Computed values

1. the gas-phase dissociative electron attachment e⁻ + FeF2(CO) → FeF(CO) + F⁻: r²SCAN-D4//ωB97X-D3(BJ) (remark: not checked against measurements) 0 K thermochemical threshold energy 1.22 eV